Calculated properties

Crystal; Symmetry; System; Functional; Remark; Result
Sc₂SrF₈; C2/m; S substituting for F, Wyckoff position 4g (0, 0.26, 0); r2SCAN with HSE06 band edges; further charges may be stable; luminescence band width at 300 K for capture of a hole by the defect with charge -1 0.72 eV
Be2SnSiP4; I-4; (101) surface, ending in P over Be and P, from the bulk band edges; HSE06; -; ionisation energy 5.57 eV
sodium metaphosphate (NaPO₃); P-1; O monovacancy, Wyckoff 2i, at 0.13 0.73 0.51 in direct coordinates; DD-RSH-CAM; further charges may be stable; "(+2/0) level relative to the valence band maximum 5.00 eV; (+2/0) level's depth below the conduction band minimum 5.43 eV"
monoclinic hafnia; P2₁/c; La substituting for Hf paired with a Li interstitial defect; r²SCAN; some electrons of La_Hf–Li_i(-1) may be the host's own; binding energy (positive if bound) for La_{Hf}′ + Liᵢ× ⇌ (La_{Hf}-Liᵢ)′ 0.17 eV
B3 zinc oxide; -; N substituting for O, defect formation energy minimized over growth conditions; r2SCAN with HSE06 band edges; further charges may be stable; energy of defect formation with the Fermi level at the gap centre 2.32 eV
4H-SiC; P63mc; P on C's site next to a vacancy of C; HSE06; -; "(+3/+2) level relative to the valence band maximum 0.90 eV; (+3/+2) level's depth below the conduction band minimum 2.24 eV; (+2/+1) level relative to the valence band maximum 0.98 eV; (+2/+1) level's depth below the conduction band minimum 2.16 eV; (+1/−1) level relative to the valence band maximum 2.24 eV; (+1/−1) level's depth below the conduction band minimum 0.90 eV"
AlₓZr₁₋ₓB₂ (x = 0.5); P6/mmm; random-alloy phase; r²SCAN; -; "mixing energy 79.8 meV/atom; ΔH_mix/[x(1 − x)] 0.957 eV per shared site; crystallographic density Dx 4.70 g cm⁻³; (V − V_Vegard)/V_Vegard 1.8 %"
spinel Zr₂CuS₄; -; (110) surface plane, a half layer of ZrS₂ termination above CuZrS₂; r²SCAN; -; work function 3.95 eV
Ti₂Ge; P-62m; (11-21) surface plane, 2 Ge termination above 2 Ti; r²SCAN; -; work function 4.44 eV
Ti₂Tb₂O₅S₂; I4/mmm; (001) surface plane, S termination above Tb; r²SCAN; -; γ_surf 0.35 J m⁻²
Bi₂Se₃O₁₀; C2/c; C substituting for O, Wyckoff site 8f, x = 0.02, y = 0.23, z = 0.93, chemical potentials fixed by the decomposition phases; r2SCAN with HSE06 band edges; further charges may be stable; "charge-state +2 formation energy (EF at the VB maximum) 1.19 eV; charge-state +1 formation energy (EF at the VB maximum) 4.02 eV; charge-state 0 formation energy (EF at the VB maximum) 6.34 eV"
SnHf₃O₈; P2; native O interstitial; r2SCAN with HSE06 band edges; -; "unpaired-electron count n_unp at a net charge of +2 0.00; unpaired-electron count n_unp at a net charge of +1 1; unpaired-electron count n_unp at a net charge of 0 0.00; unpaired-electron count n_unp at a net charge of -2 0.00"
PtY₄S₂; Cmcm; (001) surface plane, a half layer of YPt termination above Y; r²SCAN; -; scalar surface stress ½ Tr f (positive if tensile) -0.2 N/m
yavapaiite-type BaZrP₂O₈; -; (001) surface plane, a half layer of Ba termination above O, from the bulk band edges; r²SCAN; -; CBM depth below vacuum -0.30 eV
Al₁₆Co₇Zr₆; Fm-3m; (111) surface plane, 3 Zr termination above 3 Al and, on the other side, 3 Al termination above Co₄Al₂; r²SCAN; -; "γ_avg 2.00 J m⁻²; mean direction-averaged surface stress (tensile positive) 2.0 N/m"
barium hexafluorotitanate (BaTiF₆); R-3m; native F interstitial; r2SCAN with HSE06 band edges; -; "unpaired-electron count n_unp at a net charge of +1 0.00; unpaired-electron count n_unp at a net charge of 0 1; unpaired-electron count n_unp at a net charge of -1 0.00"
MgBa₄Si₂N₆; Fddd; La substituting for Ba, Wyckoff position 16g (0.12, 0.12, 0.29); r2SCAN with HSE06 band edges; further charges may be stable; "(+1/0) level relative to the valence band maximum 2.53 eV; (+1/0) level's depth below the conduction band minimum 0.02 eV"
Sc₅Ge₃S; P6₃/mcm; (10-10) surface plane, Ge termination above Sc; r²SCAN; -; work function 4.68 eV
ScCuSrSe₃; P2₁/m; Mg substituting for Cu, defect formation energy minimized over growth conditions; r2SCAN with HSE06 band edges; -; "charge-state +1 formation energy (EF at the VB maximum) 0.29 eV; charge-state 0 formation energy (EF at the VB maximum) 1.56 eV"
Ba2Ni2ClF7; P21/m; (100) surface, ending in 2 F over 2 F and Ba, from the bulk band edges; r2SCAN+U; -; CBM depth below vacuum 2.23 eV
neptunium dihydride (NpH₂); Fm-3m; (110) surface plane, NpH₂ termination above NpH₂; r²SCAN; -; work function 1.90 eV
CdZnTe2; P3m1; Cd on Zn's site, in the growth that favours it most; r2SCAN+rVV10 with HSE06 band edges; -; energy of defect formation with the Fermi level at the gap centre -0.09 eV
NbAg₃S₄; P-43m; H interstitial defect; HSE06; -; "(+1/0) level relative to the valence band maximum 1.21 eV; (+1/0) level's depth below the conduction band minimum 1.35 eV; (0/−1) level relative to the valence band maximum 1.93 eV; (0/−1) level's depth below the conduction band minimum 0.63 eV"
aluminum molybdate (Al₂Mo₃O₁₂); Pbcn; native Al interstitial, defect formation energy minimized over growth conditions; r2SCAN with HSE06 band edges; further charges may be stable; energy of defect formation with the Fermi level at the gap centre 2.40 eV
NiMnSrP₂; I-4m2; (103) surface plane, Mn termination above P and, on the other side, Ni termination above P; r²SCAN; -; "γ_avg 0.76 J m⁻²; mean direction-averaged surface stress (tensile positive) 0.8 N/m"
V₃Sr₂O₈; C2/m; (100) surface plane, Sr termination above 4 O, from the bulk band edges; HSE06; The ionisation energy lies outside the usual range, so it may be wrong; CBM depth below vacuum 0.04 eV
ordered MgSe₀.₅S₀.₅; P3m1; Se-on-S antisite; r2SCAN with HSE06 band edges; Its formation energy is below zero at every Fermi level, so either the crystal takes up this defect in bulk, or a competing phase that would limit it isn't listed; "unpaired-electron count n_unp at a net charge of +1 1; unpaired-electron count n_unp at a net charge of 0 0.00"
rutile germania; P4₂/mnm; Cl substituting for O; r2SCAN with HSE06 band edges; further charges may be stable; "(+1/0) level relative to the valence band maximum 3.71 eV; (+1/0) level's depth below the conduction band minimum 0.02 eV"
TiBi₂O₅; Cmc2₁; (310) surface plane, O termination above O, from the bulk band edges; r²SCAN; -; ionisation energy 7.12 eV
AsO2; Pnma; Cl on O's site, site 4c at 0.25 0.25 0.06, in the growth that favours it most; r2SCAN+rVV10 with HSE06 band edges; -; "charge-state +1 formation energy (EF at the VB maximum) -0.76 eV; charge-state 0 formation energy (EF at the VB maximum) 3.10 eV; charge-state -1 formation energy (EF at the VB maximum) 5.42 eV"
InBiTeS₂; P2₁/m; N substituting for S, reduced coordinates (0.95, 0.25, 0.12), position 2e; DD-RSH-CAM; further charges may be stable; "(+1/−1) level relative to the valence band maximum 0.26 eV; (+1/−1) level's depth below the conduction band minimum 1.37 eV"
MoCa₃O₆; R-3; (11-20) surface plane, CaO (out of CaO₂) termination above 2 O, Ca, 2 O, 2 Mo, 2 O, Ca, 2 O, CaO₂ and 2 Ca, from the bulk band edges; HSE06; -; ionisation energy 6.52 eV